DFT results

Pd12AuIn3 [P4/mmm], Pb_In (site 2 of 2), on 1 of 6 sublattice sites
functional: BEEF-vdW
density of electronic states g(E) within roughly 0.4 eV on either side of the Fermi level: 0.844 states/eV per atom

LaCoIn5 [P4/mmm], Sr substituting for La, 1 in 4
functional: r2SCAN+rVV10
density of electronic states g(E) within roughly 0.4 eV on either side of the Fermi level: 0.415 states/eV per atom

ordered Sn0.6Ge0.4 [I-4m2], Sn_i×, supercell of 30 atoms
functional: DFT (r2SCAN)
density of electronic states g(E) within roughly 0.4 eV on either side of the Fermi level: 0.113 states/eV per atom

Ti4CoZn3 [P4/mmm], Co_Zn× (next to 8 Ti and 6 Zn), supercell of 32 atoms
functional: DFT (LDA)
remark: doubtful
density of electronic states g(E) within roughly 0.4 eV on either side of the Fermi level: 1.008 states/eV per atom
spin polarization near the Fermi level: 3.02 %

Ru2Al3 [I4/mmm], Au substituting for Ru, 1 in 18
functional: r2SCAN+SOC
density of electronic states g(E) within roughly 0.4 eV on either side of the Fermi level: 0.238 states/eV per atom

Sr2CaInN [P4/mmm], Zr substituting for Sr, 1 in 16
functional: DFT (r2SCAN)
density of electronic states g(E) within roughly 0.4 eV on either side of the Fermi level: 0.692 states/eV per atom

Nb2WCrC2 [P4mm], neutral C interstitial, 24-atom cell
functional: rVV10
density of electronic states g(E) within roughly 0.4 eV on either side of the Fermi level: 0.519 states/eV per atom

W3Si4 [I4/mmm], Zn substituting for Si (10-fold site), 2.78% Zn
functional: AM05
density of electronic states g(E) within roughly 0.4 eV on either side of the Fermi level: 0.236 states/eV per atom

ordered Hf0.6Ti0.4S0.4Se1.6 [C2/m], S_Se× (site 3 of 4), supercell of 45 atoms
functional: rVV10
density of electronic states g(E) within roughly 0.4 eV on either side of the Fermi level: 0.238 states/eV per atom

LaYBi [P4/nmm]
functional: HISS
density of electronic states g(E) within roughly 0.4 eV on either side of the Fermi level: 0.632 states/eV per atom

Sr3Cu2Sn7 [P2/m], neutral Sr vacancy (next to 4 Cu and 10 Sn), 24-atom cell
functional: DFT (r2SCAN)
density of electronic states g(E) within roughly 0.4 eV on either side of the Fermi level: 0.409 states/eV per atom

Sr2Zn6In [P-3m1]
functional: DFT (r2SCAN)
density of electronic states g(E) within roughly 0.4 eV on either side of the Fermi level: 0.413 states/eV per atom

NiCu2Al [P4/mmm]
functional: AM05
density of electronic states g(E) within roughly 0.4 eV on either side of the Fermi level: 0.414 states/eV per atom

Sc3Pd12Al [P4/mmm], Cu_Pd (site 2 of 5), on 1 of 24 sublattice sites
functional: r2SCAN+D3(BJ)-ATM
density of electronic states g(E) within roughly 0.4 eV on either side of the Fermi level: 0.569 states/eV per atom

Ta15W [Pm-3m], Nb_Ta (site 1 of 4), on 1 of 30 sublattice sites
functional: rev-vdW-DF2
density of electronic states g(E) within roughly 0.4 eV on either side of the Fermi level: 1.253 states/eV per atom

CaIrO3 [P6_322], Pt_Ir, on 1 of 6 sublattice sites
functional: AM05
density of electronic states g(E) within roughly 0.4 eV on either side of the Fermi level: 0.372 states/eV per atom